Simulation summary

fluorinated monoclinic ZrO2(001) surface with 7.5 bridging F atoms per nm², Si atom (in C3H9Si; bonded to 3 C, and to O of the surface) of reacted SiMe3Cl (split into C3H9Si (on O) and Cl (on Zr)), adsorbed at a surface density of 0.93 × 10¹⁴ per cm² by PBEsol ΔSCF on r2SCAN+rVV10 geometries (remark: not checked against measurements; other products may be lower) → ΔEB(Si 2p3/2) relative to Si bound to one Cl and 3 C in gaseous (CH3)3SiCl -0.72 eV
Ru(0001), with a quarter layer of O in hcp hollows (2×2), Si atom (bonded to 2 F, and to O and Ru of the surface) of intact adsorbed SiF2, coverage 0.99 per nm² by RPBE ΔSCF on r2SCAN+rVV10 geometries (remark: not checked against measurements; a bond of the surface opens) → EB(Si 2p3/2) + Φ(adsorbate-free surface) − EB(Si 2p3/2 of Si bonded to 2 F in gas-phase SiF2) -4.12 eV